formula	symmetry	system	functional	remark	result
CdTe (cadmium telluride)	F-43m	substitutional Al on the Cd site at the (111) intrinsic stacking fault, charge state +1	HSE06 on r²SCAN geometries	not checked against measurements	dopant segregation energy at the site closest to the fault plane, taken from the side of the polar fault with the lower dopant energy, negative values meaning segregation is favored 0.012 eV; dopant segregation energy at the most favorable site near the fault, taken from the side of the polar fault with the lower dopant energy, negative values meaning segregation is favored -0.001 eV
O in place of one Co atom 0.1 Å below the Co/Si-terminated CoSi(100) surface	-	O relaxes off the site	rev-vdW-DF2	this method missed its lab check on pure metals	segregation energy relative to the equivalent site 4.3 Å below the surface (negative if this site is favored) -3.12 eV
AlN (aluminum nitride)	P6₃mc	Cd substituting for Al at an IDB*-type inversion domain boundary on (10-10), charge state -1	PBEsol on r²SCAN geometries	not checked against measurements	segregation energy at the site closest to the fault plane (negative = bound) -0.022 eV; minimum segregation energy among sites near the fault, negative if attractive -0.036 eV
InN (indium(III) nitride)	P6₃mc	Be substituting for In at an IDB*-type inversion domain boundary on (10-10), charge state -1	PBEsol on r²SCAN geometries	not checked against measurements	segregation energy at the site closest to the fault plane (negative = bound) -0.106 eV
BN (boron nitride)	F-43m	substitutional Ca on the B site at the (111) intrinsic stacking fault, charge state -1	r2SCAN	not checked against measurements	dopant segregation energy at the site closest to the fault plane, taken from the side of the polar fault with the lower dopant energy, negative values meaning segregation is favored -0.960 eV
Ru (ruthenium metal)	P6₃/mmc	Cu_Ru at the (0001) I2 stacking fault	PBEsol on r²SCAN geometries	not checked against measurements; the reference site may not be converged	segregation energy at the site closest to the fault plane (negative = bound) -0.351 eV
one carbon atom incorporated on the tantalum sublattice of TaSi₂ at 3.3 Å below the silicon-terminated (10-12) face	-	C shifts off the site during geometry optimization	r²SCAN+rVV10 on rescaled rev-vdW-DF2 geometries	the same calculation in rev-vdW-DF2 missed its lab check on pure metals; a host atom moved far off its site; reference state: a host atom moved far off its site; reference state: metastable, as the impurity lies lower away from the site	segregation energy relative to the equivalent site 4.2 Å below the surface (negative if this site is favored) -0.98 eV
SiC (silicon carbide)	P6₃mc	vanadium occupying the silicon site at a triple Shockley fault with (5,3) stacking on the (0001) plane, 4H polytype, Zhdanov notation read towards the Si face, charge state +1	r²SCAN (VASP)	not checked against measurements; uncertain by about 0.01 eV from the potential step across the fault	energy change on moving the guest from a bulk cubic site on its lower-energy side of the polar fault to the site nearest the fault plane (negative if bound) 0.141 eV; energy change on moving the guest from a bulk cubic site on its lower-energy side of the polar fault to the lowest-energy site near the fault (negative if bound) 0.082 eV
TiSi2	Fddd	V on Ti's site at the stacking fault on (001), with a shift of 1/4[110], axes b < a < c	RPBE on r²SCAN geometries	not checked against measurements	segregation energy at the site closest to the fault plane (negative = bound) -0.012 eV; minimum segregation energy among sites near the fault, negative if attractive -0.023 eV
Cu (copper)	Fm-3m	Ta replacing Cu at the coherent twin interface with (111) twin plane	PBEsol on r²SCAN geometries	not checked against measurements	segregation energy at the site closest to the fault plane (negative = bound) 0.044 eV; minimum segregation energy among sites near the fault, negative if attractive -0.012 eV
Ir (iridium)	Fm-3m	Ga replacing Ir at the coherent twin interface with (111) twin plane	RPBE on r²SCAN geometries	not checked against measurements	segregation energy at the site closest to the fault plane (negative = bound) -0.128 eV
W	Im-3m	Hf on W's site at the top of the slip by 1/2[11-1] on (112)	r2SCAN	not checked against measurements	segregation energy at the site closest to the fault plane (negative = bound) -0.242 eV
W_Co defect 1.9 Å beneath the Co/Si-terminated (110) surface of CoSi₂	-	-	BEEF-vdW on rescaled rev-vdW-DF2 geometries	the same calculation in rev-vdW-DF2 missed its lab check on pure metals; reference state: metastable, as the impurity lies lower away from the site	segregation energy relative to the equivalent site 3.8 Å below the surface (negative if this site is favored) 0.03 eV
RhAl (rhodium aluminide)	Pm-3m	substitutional Mg on the Al sublattice at an anti-phase boundary on (110), displacement vector 1/2[1-11], after lateral displacement from the ideal structure	r2SCAN	not checked against measurements	segregation energy at the site closest to the fault plane (negative = bound) 0.448 eV; minimum segregation energy among sites near the fault, negative if attractive 0.201 eV
Sn in place of one Rh atom 4.0 Å below the Rh(110) surface	-	-	rev-vdW-DF2	this method missed its lab check on pure metals; reference state: run without spin, though it may be magnetic	segregation energy relative to the equivalent site 5.2 Å below the surface (negative if this site is favored) -0.09 eV
one N-for-Al substitution 2.3 Å deep in θ-CuAl₂(001) with Al termination	-	N shifts off the site during geometry optimization	RPBE on rescaled rev-vdW-DF2 geometries	the same calculation in rev-vdW-DF2 missed its lab check on pure metals; metastable, as a structure with a displaced host atom lies lower; reference state: metastable, as a structure with a displaced host atom lies lower	segregation energy relative to the equivalent site 4.7 Å below the surface (negative if this site is favored) 0.05 eV